At the PET-OMat-S (machine-learned potential) level, TiCoSi (Pnma) shows a cell volume per atom of 13.0 Å³ per atom.
At the GGA-PBE level, HgZnSeS (R3m) (2 + 2 superlattice) shows a computed Eg of 0.00 eV.
At the GGA-PBEsol level, Al2Ga2P2AsSb (Cm) (2 + 2 superlattice) shows a cell volume per atom of 22.9 Å³ per atom.
According to r²SCAN, Zr2Ti2NbWN6 (P3m1) (2 + 2 superlattice) has a DOS near EF (about ±0.4 eV) of 0.426 states/eV per atom.
At the HSE03 level, NaLiTeSe (P3m1) (4 + 4 superlattice) shows a computed Eg of 0.50 eV.
According to DFT-LDA, a sheet of WS2 has an ionization energy of 5.94 eV.
According to PET-OMAD-S (machine-learned potential), In3PSb2 (P3m1) has a cell volume per atom of 31.4 Å³ per atom.
According to DFT-LDA, Ta2WCo (Fm-3m) has a net magnetization of 0.19 μB/atom.